DFT results

Mo2CuNi (space group Pmm2), at the lattice parameters of Mo2IrNi / r2SCAN+SOC / density of states within about 0.2 eV of the Fermi level 0.772 states/eV per atom / mean Fermi velocity 3.159 10⁵ m/s
B4N3As (space group P3m1), -1.2% (0001) biaxial strain / SCAN / density of states within about 0.2 eV of the Fermi level 0.176 states/eV per atom